DFT results

| crystal | space group | system | functional | remark | result |
|---|---|---|---|---|---|
| monoclinic hafnium(IV) oxide | - | S incorporated on the O sublattice adjacent to a vacancy on the O sublattice, charge -1, spin 1/2, on the O site with 3 Hf at a mean 2.08 Å and the O site with 3 Hf at a mean 2.08 Å, about C1 symmetry, nucleus: Hf with 7 O at 2.05 to 2.24 Å, 3.38 Å from the atom with the most spin | DD-PBE0 on HSE06 geometries | this charge is never the stable one | net spin on the atom (in its Voronoi cell) 0.016 electrons |
| H-terminated Si(111) (one H per surface Si atom) | - | etch step (*Si)SiI3 + I2(g) → *SiI + SiI4(g) (I2 breaking the last Si-Si back bond; once the site has reacted with 2 HI), supercell cross-section 1.15 nm² | r2SCAN+rVV10 | its k-points omit Γ, so the gap may be too wide | computed gap of the thin slab with its surface states (before the step) 1.39 eV |
| Mg at an Mo site in a-MoN | - | averaged over the different sites | PBEsol on r2SCAN geometries | not checked against measurements; a learned potential made the glass; only 1 site gave a value; sites were chosen for an easy hop of the host's atom | binding energy to a neighbouring Mo vacancy (positive if they attract) 0.61 eV; activation energy of the vacancy hop relative to Mo's own (barrier difference less binding) -1.52 eV |
| (110) surface of ZnF2 | - | reaction Zn(OH)2* → Zn vacancy + Zn(OH)2(g) at a top Zn atom (originally bonded to 5 F), 1.65 nm^2 surface supercell | rev-vdW-DF2//r2SCAN+rVV10 | not checked against measurements | desorption energy of the etch product 3.58 eV |
| interstitial O2 in amorphous In-Ga-O (In:Ga = 1:5) | - | - | r2SCAN | a learned potential made the glass; not checked against measurements; only 4 of 8 sites gave a value; it may sooner change its charge at most sites; a lower hop is often missed; one hop doesn't show how mobile it is; the sites that gave a value needn't be typical | standard deviation over sites beside voids of the lowest single-hop barrier (charge 0, O2 moves to another place) 0.70 eV |
| amorphous In-Zn oxide (In:Zn = 5:1) | - | O atom (bonded to 3 In and 1 Zn; 3.07 Å from the defect) at an O vacancy holding two H (charge 0; as two H on metals; the missing O was bonded to 3 In; nearest metals In at 1.8 Å, In at 2.3 Å, In at 2.4 Å, In at 3.1 Å and In at 3.3 Å) | r2SCAN | such values missed their lab check; a learned potential made the glass | quadrupole coupling C_Q of ¹⁷O 1.37 MHz; field-gradient asymmetry η 0.85 |
| 4H-carborundum | P6_3mc, hexagonal | Ir incorporated on the Si sublattice, 4H polytype, charge -2, spin 3/2, on the hexagonal site of Si, about C3v symmetry, nucleus: Si with 4 C at 1.83 to 1.90 Å, 3.09 Å from the atom with the most spin, mean of 3 alike | PBEsol on HSE06 geometries | the isotropic part lacks core polarization | isotropic ²⁹Si hyperfine coupling a -9.31 MHz; axial ²⁹Si hyperfine coupling b (A∥ = a + 2b) -0.36 MHz |
| monoclinic diarsenic triselenide | P2_1/c, monoclinic | Au incorporated on the As sublattice, Wyckoff position 4e, coordinated by 3 Se at 2.43 Å on average | DD-RSH-CAM | a lower state may be missing | zero phonon line (electron capture at charge 0) 1.32 eV; relaxation energy (electron capture at charge 0) 0.25 eV; mean phonon energy (electron capture at charge 0) 16 meV; lower bound on the Huang Rhys factor (electron capture at charge 0) 15.5; classical barrier to nonradiative capture (electron capture at charge 0) 1.16 eV; emission peak if radiative (electron capture at charge 0) 1.07 eV |